Calculated properties

[optB88-vdW] HfRb₂Cl₄Br₂ in I4/m, no. 87: ΔEf = -2.20 eV atom⁻¹
[HSE06 hybrid DFT] AgCu₈ in I4/mmm, no. 139: ΔEf = 0.03 eV atom⁻¹
[WC] BaZrN2 in P4/nmm: ΔEf = -1.40 eV atom⁻¹
[DFT (PBEsol)] Ta3MoAl2C2 in P3m1: ΔEf = -0.49 eV atom⁻¹
[HSE06 hybrid DFT] PTaO4 in Cm: ΔEf = -2.14 eV atom⁻¹
[HSE06 hybrid DFT] Zn₂RuY in I4/mmm, no. 139 (remark: doubtful: it includes the strain energy of another functional's geometry): ΔEf = -0.33 eV atom⁻¹
[r²SCAN+SOC] Ru₂Ir in Immm, no. 71: ΔEf = 0.00 eV atom⁻¹
[MACE-MPA-0+D3(BJ) (machine-learned potential)] Al₂Mg₃O₆ in R3m, no. 160: ΔEf = -2.93 eV atom⁻¹
[DFT-LDA] Mn2CuGe in P4/mmm: ΔEf = 0.07 eV atom⁻¹
[optPBE-vdW] Au2MnZrSe4 in Fmm2: ΔEf = -0.43 eV atom⁻¹
[MACE-MPA-0 (machine-learned potential)] CuTiB in Cmcm, no. 63: ΔEf = -0.55 eV atom⁻¹
[mBEEF] GaTi₆As₂ in P6̄2m, no. 189: ΔEf = -0.75 eV atom⁻¹
[DFT (PBEsol)] Zr₃MgAs in Pm3̄m, no. 221: ΔEf = -0.05 eV atom⁻¹
[DFT-LDA] Sc3In3BN7 in R3m (remark: doubtful: it includes the strain energy of another functional's geometry): ΔEf = -0.75 eV atom⁻¹
[r²SCAN+SOC] PtMo₃GeSi₃ in P4mm, no. 99 (remark: doubtful: it includes the strain energy of another functional's geometry): ΔEf = -0.07 eV atom⁻¹
[DFT (PBEsol)] Ga₄P₃N in R3m, no. 160: ΔEf = -0.27 eV atom⁻¹
[DFT (PBEsol)] Rh₂LaSrN₂ in P4̄m2, no. 115: ΔEf = -0.79 eV atom⁻¹
[PBEsol+D3] Al₂AuAgS₄ in I4̄, no. 82: ΔEf = -0.78 eV atom⁻¹
[r2SCAN meta-GGA] SnRaCl₆ in R3̄, no. 148: ΔEf = -1.81 eV atom⁻¹
[HSE06 hybrid DFT] GaInCr₂O₈ in Imm2, no. 44: ΔEf = -1.41 eV atom⁻¹
[r2SCAN meta-GGA] Rh2CuGe in Fm-3m: ΔEf = -0.39 eV atom⁻¹
[HSE06 hybrid DFT] GaZn₂Ni₆Hf₃ in Immm, no. 71: ΔEf = -0.46 eV atom⁻¹
[DFT-LDA] LaGe₂NbO₈ in I4̄, no. 82 (remark: doubtful: it includes the strain energy of another functional's geometry): ΔEf = -2.61 eV atom⁻¹
[HSE06+D3(BJ)] Si₃GeS₈ in P1, no. 1: ΔEf = -0.77 eV atom⁻¹
[r²SCAN+D3(BJ)+SOC] Al₄BAs₃Sb₂ in Cm, no. 8 (remark: doubtful: it includes the strain energy of another functional's geometry): ΔEf = -0.27 eV atom⁻¹
[SOGGA] LaPdGa3 in I4mm: ΔEf = -0.77 eV atom⁻¹
[DFT (PBEsol)] ZnHg₃STe₃ in R3m, no. 160: ΔEf = -0.22 eV atom⁻¹
[HSE06+D3(BJ)] PtTi₂S₄Se₂ in C2/m, no. 12: ΔEf = -1.13 eV atom⁻¹
[HSE06 hybrid DFT] YCuZnAl in R3m: ΔEf = -0.35 eV atom⁻¹
[r2SCAN meta-GGA] SnZnBeSiAs₄ in I4̄, no. 82: ΔEf = -0.25 eV atom⁻¹
[vdW-DF2] Pd2PtSn in P4/mmm: ΔEf = -0.31 eV atom⁻¹
[r2SCAN meta-GGA] TiZrNi₂O₆ in R3, no. 146: ΔEf = -2.53 eV atom⁻¹